Q: What does HSE06 give for Be on Al's site next to Ga on Al's site in wurtzite AlN in P63mc?
A: The charge-state transition level (-/0) referenced to the VBM is 1.00 eV and the charge-state transition level (-/0) under the CBM is 4.60 eV.

Q: What does r2SCAN with HSE06 band edges give for interstitial O in ZnSn2O5 in Cmcm?
A: The charge-state transition level (+/2+) referenced to the VBM is 0.44 eV, the charge-state transition level (+/2+) under the CBM is 2.30 eV, the charge-state transition level (0/+) referenced to the VBM is 0.84 eV, the charge-state transition level (0/+) under the CBM is 1.90 eV, the charge-state transition level (2-/0) referenced to the VBM is 1.84 eV and the charge-state transition level (2-/0) under the CBM is 0.90 eV.

Task: estimate the HSE06 result for Sm on Cd's site in Cd2ZnTe2Se in Cmc21 (remark: 4f levels left out).
Answer: charge-state transition level (0/+) referenced to the VBM 1.73 eV and charge-state transition level (0/+) under the CBM 0.01 eV

Task: estimate the DD-RSH-CAM result for interstitial niobium (Nb$_\text{i}$) in monoclinic AlNbO$_4$.
Answer: charge-state transition level (+/2+) referenced to the VBM 4.90 eV, charge-state transition level (+/2+) under the CBM 1.74 eV, charge-state transition level (0/+) referenced to the VBM 5.25 eV, charge-state transition level (0/+) under the CBM 1.39 eV, charge-state transition level (-/0) referenced to the VBM 5.64 eV and charge-state transition level (-/0) under the CBM 1.00 eV

Task: estimate the HSE06 result for an indium-on-zinc substitution (InZn) in zinc blende SeZn in #216.
Answer: charge-state transition level (0/+) referenced to the VBM 2.40 eV and charge-state transition level (0/+) under the CBM 0.02 eV
Experimentally, SeZn (F-43m) has a defect level below the conduction band of 28.2 meV (for In, donor, Zn site) and a defect level below the conduction band of 28.9 meV (for In, donor, Zn site).

Q: What does DD-RSH-CAM give for an arsenic-on-selenium antisite (AsSe) in AlAsCdSe in #160 (remark: further charges may be stable)?
A: The charge-state transition level (0/+) referenced to the VBM is 0.08 eV, the charge-state transition level (0/+) under the CBM is 2.26 eV, the charge-state transition level (-/0) referenced to the VBM is 0.77 eV and the charge-state transition level (-/0) under the CBM is 1.57 eV.

Task: estimate the HSE06 result for a silicon-on-aluminum substitution (SiAl) in YAB (Al$_3$B$_4$O$_{12}$Y) in #155.
Answer: charge-state transition level (0/+) referenced to the VBM 6.30 eV, charge-state transition level (0/+) under the CBM 1.07 eV, charge-state transition level (-/0) referenced to the VBM 6.60 eV and charge-state transition level (-/0) under the CBM 0.77 eV

Q: What does r2SCAN with HSE06 band edges give for a germanium vacancy (VGe) in clinopyroxene CaGe$_2$O$_6$Zn in #15?
A: The charge-state transition level (4-/3-) referenced to the VBM is 3.29 eV and the charge-state transition level (4-/3-) under the CBM is 1.22 eV.